According to r²SCAN, SrAu3Ge2 (C2/m) has a bare Drude plasma energy of 4.25 eV, a smallest principal Drude plasma energy ħω_p of 3.28 eV, a lowest plasmon energy of 13.08 eV, a LSPR quality factor −ε′/ε″ (λ = 633 nm) of 0.24, a solar absorptance of an opaque sample of 41 % and a light transmittance τ_v of a 10 nm layer of 30 %.
At the r²SCAN level, Ti3AuC (Pm-3m) shows a bare Drude plasma energy of 2.86 eV, a lowest plasmon energy of 11.01 eV, a solar absorptance of an opaque sample of 49 %, a light transmittance τ_v of a 10 nm layer of 18 % and an avg. Im ε_inter for λ from 800 to 2500 nm of 18.
According to r²SCAN, CaCo2SiB (I4mm) has a bare Drude plasma energy of 3.95 eV, a smallest principal Drude plasma energy ħω_p of 3.52 eV, a lowest plasmon energy of 14.44 eV, a solar absorptance of an opaque sample of 50 %, a light transmittance τ_v of a 10 nm layer of 38 % and a width of the energy range where the principal components of Re ε differ in sign of 0.00 eV.
According to r²SCAN, LaCuPO (P4/nmm) has a bare Drude plasma energy of 3.41 eV, a smallest principal Drude plasma energy ħω_p of 0.64 eV, a lowest plasmon energy of 1.45 eV, a width of the transparency window above the plasmon of 0.44 eV, a solar absorptance of an opaque sample of 63 % and a light transmittance τ_v of a 10 nm layer of 58 %.
At the r²SCAN+rVV10 level, La2RhBi4 (P-4m2) shows a bare Drude plasma energy of 3.39 eV, a smallest principal Drude plasma energy ħω_p of 1.10 eV, a lowest plasmon energy of 12.75 eV, a LSPR quality factor −ε′/ε″ (λ = 633 nm) of 0.60, a solar absorptance of an opaque sample of 39 % and a light transmittance τ_v of a 10 nm layer of 49 %.
At the r²SCAN level, Ti2MoCo (P4/mmm) shows a bare Drude plasma energy of 5.47 eV, a smallest principal Drude plasma energy ħω_p of 4.88 eV, a lowest plasmon energy of 14.77 eV, a solar absorptance of an opaque sample of 38 %, a light transmittance τ_v of a 10 nm layer of 14 % and a width of the energy range where the principal components of Re ε differ in sign of 0.00 eV.
According to r²SCAN, SrNi3Si2 (P63/mmc) has a bare Drude plasma energy of 5.21 eV, a smallest principal Drude plasma energy ħω_p of 0.76 eV, a lowest plasmon energy of 15.42 eV, a LSPR quality factor −ε′/ε″ (λ = 633 nm) of 0.28, a solar absorptance of an opaque sample of 40 % and a light transmittance τ_v of a 10 nm layer of 43 %.
At the r²SCAN level, BaAuIn (P-6m2) shows a bare Drude plasma energy of 4.59 eV, a smallest principal Drude plasma energy ħω_p of 4.31 eV, a lowest plasmon energy of 2.94 eV, a width of the transparency window above the plasmon of 0.00 eV, a LSPR quality factor −ε′/ε″ (λ = 633 nm) of 0.74 and a solar absorptance of an opaque sample of 38 %.
At the r²SCAN level, La2Ru3RhSi4 (P-4m2) shows a bare Drude plasma energy of 3.85 eV, a smallest principal Drude plasma energy ħω_p of 3.15 eV, a lowest plasmon energy of 15.42 eV, a solar absorptance of an opaque sample of 49 %, a light transmittance τ_v of a 10 nm layer of 28 % and a width of the energy range where the principal components of Re ε differ in sign of 0.00 eV.
At the r²SCAN level, B2 DyCd shows a bare Drude plasma energy of 4.25 eV, a lowest plasmon energy of 12.42 eV, a solar absorptance of an opaque sample of 48 %, a light transmittance τ_v of a 10 nm layer of 29 % and an avg. Im ε_inter for λ from 800 to 2500 nm of 16.
At the r²SCAN level, LaPd6In6 (Immm) shows a bare Drude plasma energy of 3.42 eV, a smallest principal Drude plasma energy ħω_p of 2.75 eV, a lowest plasmon energy of 11.99 eV, a LSPR quality factor −ε′/ε″ (λ = 633 nm) of 0.20, a solar absorptance of an opaque sample of 37 % and a light transmittance τ_v of a 10 nm layer of 26 %.
According to r²SCAN, Ir2Al5 (P63/mmc) has a bare Drude plasma energy of 2.13 eV, a smallest principal Drude plasma energy ħω_p of 1.68 eV, a lowest plasmon energy of 19.88 eV, a solar absorptance of an opaque sample of 51 %, a light transmittance τ_v of a 10 nm layer of 25 % and a width of the energy range where the principal components of Re ε differ in sign of 0.00 eV.